DFT results

Crystal; Symmetry; Theory; Wavenumber ν̃ of the most intense IR line [cm^-1]; IR intensity of the most intense mode [km/mol]; ΣI_IR [km/mol]; Highest polar LO phonon frequency [cm^-1]
monoclinic lead phosphate; C2/c; r2SCAN; 950; 2212; 10295; 1100
monoclinic Ca2CoF6 (calcium cobalt fluoride); P21/c; r2SCAN+U and HSE06; 356; 392; 2237; 513